| Crystal | Symmetry | Case | Functional | Remark | Result |
|---|---|---|---|---|---|
| Σ5 (210) symmetric tilt grain boundary about the [001] axis in L12 Al3Sc, with Si substituting for Al | - | 0.89 solute atoms/nm² | PBEsol | not checked against measurements | segregation energy relative to the equivalent site in bulk Al3Sc (negative if bound), most stable site -0.46 eV |
| I⁺ fragment ion production via e⁻ + AlBr2I → AlBr2 + I⁺ + 2e⁻ in the gas phase | - | - | PBE0-D3(BJ)//ωB97X-D3(BJ) | not checked against measurements | thermochemical threshold at 0 K 13.70 eV |
| amorphous In-Ga-Zn oxide (In:Ga:Zn = 2:1:3) | - | O atom (bonded to 3 In; to 3 In and 1 Zn without the defect; 3.38 Å from the defect) at interstitial H (charge -1; as a hydroxyl; nearest metals Zn at 2.5 Å, Zn at 2.5 Å, Zn at 2.6 Å, In at 2.7 Å and In at 2.7 Å) | r2SCAN | not checked against measurements; a learned potential made the glass; metals trap two of the electrons, and in HSE06 such forms are almost never as stable as charge +1; includes a lasting rearrangement of the glass; without the cell's charged background, about 0.2 eV higher per unit of positive charge; with the core hole its sign may differ | O 1s binding energy shift without final-state effects, relative to the O average in the defect-free film -0.36 eV; ΔEB(O 1s, initial state) with respect to the same site in the defect-free cell -0.26 eV |
| H-passivated Si(001)-(2×1) with one C atom immediately below the reaction site | - | reaction Si2H6(g) + H* → SiH3* + SiH4(g) (exchange with a surface group; the molecule's Si atom gives one of its own H atoms to the leaving group, and takes the surface's) at a surface Si atom, periodic surface cell, 2.36 nm² | transition-state theory on rev-vdW-DF2//r2SCAN+rVV10 | not checked against measurements | log10[k(800 °C)/s⁻¹], starting from the adsorbed state 4.1 |
| gaseous HfBr | - | name: hafnium monobromide | CCSD(T)//ωB97X-D3(BJ) | not checked against measurements | electron affinity at the fixed neutral geometry 0.49 eV; EA_adiab 0.59 eV; vertical photodetachment energy of the anion 0.68 eV |
| one added water molecule (whole or as two hydroxyls) in amorphous In-Zn oxide (In:Zn = 1:2) | - | at a site beside a void where it rests at charge 0 as two hydroxyls, with O bonded to Zn at 1.96 Å, Zn at 1.99 Å, In at 2.21 Å, and O bonded to Zn at 1.95 Å, Zn at 2.11 Å, Fermi level at the conduction band minimum, against water vapour | HSE06 | a learned potential made the glass; not checked against measurements, and a related check on crystals missed; without dispersion; one site in one model | charged-state formation energy (q = 0) -0.66 eV |
| α-quartz O2Si | P3221 | complex of substitutional Ge on the Si site and the F interstitial, charge 0, spin 1/2, about C1 symmetry, nucleus: O with 2 Si at 1.61 Å, 2.75 Å from the atom with the most spin | r2SCAN on HSE06 geometries | HSE06, which gave the structure, may spread the hole too far | ¹⁷O quadrupolar coupling constant CQ -5.30 MHz; N↑ − N↓ in the atom's Voronoi cell 0.018 electrons |
| Ir(C2H4)2Cp/H2 thermal ALD process for Ir on Ir(111) | - | doses: 10 Pa for 2 s then 100 Pa for 10 s, with 5 s purges | a mean-field microkinetic model on rev-vdW-DF2 (worse than guessing on published processes) | this model missed its lab check; the model has no sink for the precursor's carbon, so any that stays limits growth; self-limited growth, with solid C favoured | net GPC (Ir, 400 °C) 1.5 atoms/nm² |